First-principles data

transition-state theory on HSE06-D3(BJ)//r²SCAN+rVV10 run on clean Si(111)-2x2, adatom model, reaction PH3(g) → PH2* + H* (dissociative adsorption; PH2 goes to the Si rest atom and H to the Si adatom) at an adatom and the nearest rest atom (bare Si and bare Si), surface cell area 1.54 nm² (remark: r2SCAN+rVV10 missed its lab check on barriers; the path was followed in a higher electronic state; the surface has already gained unpaired spins) finished: log10[k(400 °C)/s⁻¹], starting from the adsorbed state = 10.2, log10[k(600 °C)/s⁻¹], starting from the adsorbed state = 10.6, log10[k(800 °C)/s⁻¹], starting from the adsorbed state = 10.8, log10[k(1000 °C)/s⁻¹], starting from the adsorbed state = 11.0
transition-state theory on ωB97M-V//r²SCAN+rVV10 run on α-cristobalite SiO2(101) with 4.9 single silanols per nm², reaction O-Hf(OMe)3* + H2S → O-Hf(OMe)2(SH)* + MeOH (co-reactant's ligand exchange; following O-H* + Hf(OMe)4 → O-Hf(OMe)3* + MeOH; the grafted Hf is bonded to one O and one OH of the surface), 1.63 nm² cell (remark: r2SCAN+rVV10 missed its lab check on barriers; the products lie above the transition state) finished: log10[k(300 °C)/s⁻¹], starting from the adsorbed state = 8.9, log10[k(400 °C)/s⁻¹], starting from the adsorbed state = 9.3
transition-state theory on RPBE//r²SCAN+rVV10 run on clean Ge(001)-(2×1) surface, εxx = εyy = +1.5%, reaction BH3(g) → BH2* + H* (dissociative adsorption) at the two atoms of one dimer (bare Ge and bare Ge), surface cell area 2.64 nm² (remark: r2SCAN+rVV10 missed its lab check on barriers) finished: log10[k(300 °C)/s⁻¹], starting from the adsorbed state = 11.6, log10[k(400 °C)/s⁻¹], starting from the adsorbed state = 11.8, log10[k(500 °C)/s⁻¹], starting from the adsorbed state = 12.0
transition-state theory on HSE06-D3(BJ)//r²SCAN+rVV10 run on hydrogen-terminated Si(001)-2×1 surface, reaction H* + H* → H2(g) (recombinative desorption) at the two atoms of one dimer (Si-H and Ge-H), surface cell area 2.36 nm² (remark: r2SCAN+rVV10 missed its lab check on barriers; a higher saddle may lie on the way; other bonds change too; the surface rearranged as it relaxed) finished: log k (base 10, s⁻¹), 400 °C = -3.1, log k (base 10, s⁻¹), 600 °C = 0.7, log k (base 10, s⁻¹), 800 °C = 3.1, log k (base 10, s⁻¹), 1000 °C = 4.8